Simulation summary

CuAu-ordered GaAs0.5P0.5 (T/K = 600) was studied in r2SCAN, where its phononic part of the thermal conductivity equals 20 W m⁻¹ K⁻¹, its κL (isotopically pure) equals 20 W m⁻¹ K⁻¹, its lattice thermal conductivity including grain-boundary scattering (100 nm grains) equals 8.8 W m⁻¹ K⁻¹, its thermal diffusivity of the lattice equals 11 mm²/s, its constant-volume volumetric heat capacity ρc_v equals 1.88 MJ/(m³ K) and its heat-capacity-weighted anharmonic linewidth (% of frequency) equals 1.3.
β-MoO3 in P21/c (at 300 K) was studied in r2SCAN, where its lattice thermal conductivity (κl) along [100] equals 4.2 W m⁻¹ K⁻¹, its b-axis lattice thermal conductivity equals 3.9 W m⁻¹ K⁻¹ and its lattice thermal conductivity along [001] equals 7.4 W m⁻¹ K⁻¹.
Within r2SCAN, NaGeNbO5 in P21/c (T/K = 300) is found to have a phononic part of the thermal conductivity of 2.2 W m⁻¹ K⁻¹, a κL (isotopically pure) of 2.2 W m⁻¹ K⁻¹, a lattice thermal conductivity including grain-boundary scattering (100 nm grains) of 1.9 W m⁻¹ K⁻¹, a thermal diffusivity of the lattice of 0.90 mm²/s, a constant-volume volumetric heat capacity ρc_v of 2.42 MJ/(m³ K) and a heat-capacity-weighted anharmonic linewidth (% of frequency) of 3.4.
As measured, TiPbO3 (P4mm) has a thermal conductivity of 2 W/(m K) (single crystal). tetragonal perovskite TiPbO3 (T/K = 300) was studied in r2SCAN, where its phononic part of the thermal conductivity equals 5.7 W m⁻¹ K⁻¹, its κL (isotopically pure) equals 5.7 W m⁻¹ K⁻¹, its lattice thermal conductivity including grain-boundary scattering (100 nm grains) equals 4.1 W m⁻¹ K⁻¹, its thermal diffusivity of the lattice equals 2.3 mm²/s, its constant-volume volumetric heat capacity ρc_v equals 2.53 MJ/(m³ K) and its heat-capacity-weighted anharmonic linewidth (% of frequency) equals 3.5.
TiSc2O5 in Cmc21 (T/K = 600) was studied in r2SCAN, where its lattice thermal conductivity (κl) along [100] equals 4.9 W m⁻¹ K⁻¹, its b-axis lattice thermal conductivity equals 4.0 W m⁻¹ K⁻¹ and its lattice thermal conductivity along [001] equals 4.6 W m⁻¹ K⁻¹.
Within r2SCAN, HfLi2F6 in P-31m (T/K = 300) is found to have a lattice thermal conductivity (κl) along [100] of 3.1 W m⁻¹ K⁻¹, a b-axis lattice thermal conductivity of 3.1 W m⁻¹ K⁻¹ and a lattice thermal conductivity along [001] of 3.8 W m⁻¹ K⁻¹.
ScAgP2O7 in P21/c (T/K = 300) was studied in r2SCAN, where its lattice thermal conductivity (κl) along [100] equals 0.98 W m⁻¹ K⁻¹, its b-axis lattice thermal conductivity equals 0.92 W m⁻¹ K⁻¹ and its lattice thermal conductivity along [001] equals 1.2 W m⁻¹ K⁻¹.
Within r2SCAN+U, TiFeBi2O6 in P1 (T/K = 300) is found to have a phononic part of the thermal conductivity of 2.2 W m⁻¹ K⁻¹, a κL (isotopically pure) of 2.2 W m⁻¹ K⁻¹, a lattice thermal conductivity including grain-boundary scattering (100 nm grains) of 1.8 W m⁻¹ K⁻¹, a thermal diffusivity of the lattice of 0.83 mm²/s, a constant-volume volumetric heat capacity ρc_v of 2.64 MJ/(m³ K) and a heat-capacity-weighted anharmonic linewidth (% of frequency) of 5.9.
Within r2SCAN, SnFeCu2S4 in P-42m (T/K = 300) is found to have a phononic part of the thermal conductivity of 9.3 W m⁻¹ K⁻¹, a κL (isotopically pure) of 9.5 W m⁻¹ K⁻¹, a lattice thermal conductivity including grain-boundary scattering (100 nm grains) of 4.0 W m⁻¹ K⁻¹, a thermal diffusivity of the lattice of 4.9 mm²/s, a constant-volume volumetric heat capacity ρc_v of 1.92 MJ/(m³ K) and a heat-capacity-weighted anharmonic linewidth (% of frequency) of 2.2.
Within r2SCAN, RhSb2 in P21/c (T/K = 300) is found to have a lattice thermal conductivity (κl) along [100] of 16 W m⁻¹ K⁻¹, a b-axis lattice thermal conductivity of 18 W m⁻¹ K⁻¹ and a lattice thermal conductivity along [001] of 17 W m⁻¹ K⁻¹.
CuYTe2 in P3m1 (T/K = 300) was studied in r2SCAN+rVV10, where its phononic part of the thermal conductivity equals 4.2 W m⁻¹ K⁻¹, its κL (isotopically pure) equals 4.2 W m⁻¹ K⁻¹, its lattice thermal conductivity including grain-boundary scattering (100 nm grains) equals 2.5 W m⁻¹ K⁻¹, its thermal diffusivity of the lattice equals 2.9 mm²/s, its constant-volume volumetric heat capacity ρc_v equals 1.45 MJ/(m³ K) and its heat-capacity-weighted anharmonic linewidth (% of frequency) equals 1.8.
Within r2SCAN+U, NiMgCaF6 in P-31c (T/K = 600) is found to have a lattice thermal conductivity (κl) along [100] of 4.1 W m⁻¹ K⁻¹, a b-axis lattice thermal conductivity of 4.1 W m⁻¹ K⁻¹ and a lattice thermal conductivity along [001] of 2.9 W m⁻¹ K⁻¹.
CaGeS2 in Pmc21 (T/K = 300) was studied in r2SCAN, where its lattice thermal conductivity (κl) along [100] equals 3.4 W m⁻¹ K⁻¹, its b-axis lattice thermal conductivity equals 2.6 W m⁻¹ K⁻¹ and its lattice thermal conductivity along [001] equals 1.6 W m⁻¹ K⁻¹.
MnZnAsO6 in P-31c (T/K = 600) was studied in r2SCAN+U (remark: metallic, and in good metals electrons carry most of the heat; the lattice part leaves out scattering by electrons, so may be too high), where its lattice thermal conductivity (κl) along [100] equals 3.1 W m⁻¹ K⁻¹, its b-axis lattice thermal conductivity equals 3.1 W m⁻¹ K⁻¹ and its lattice thermal conductivity along [001] equals 2.3 W m⁻¹ K⁻¹.
CrFeMgO4 in P4122 (T/K = 600) was studied in r2SCAN+U, where its lattice thermal conductivity (κl) along [100] equals 14 W m⁻¹ K⁻¹, its b-axis lattice thermal conductivity equals 14 W m⁻¹ K⁻¹ and its lattice thermal conductivity along [001] equals 15 W m⁻¹ K⁻¹.
Mn2BaO4 in P21/m (T/K = 600) was studied in r2SCAN+U, where its phononic part of the thermal conductivity equals 3.1 W m⁻¹ K⁻¹, its κL (isotopically pure) equals 3.1 W m⁻¹ K⁻¹, its lattice thermal conductivity including grain-boundary scattering (100 nm grains) equals 2.8 W m⁻¹ K⁻¹, its thermal diffusivity of the lattice equals 1.1 mm²/s, its constant-volume volumetric heat capacity ρc_v equals 2.79 MJ/(m³ K) and its heat-capacity-weighted anharmonic linewidth (% of frequency) equals 5.9.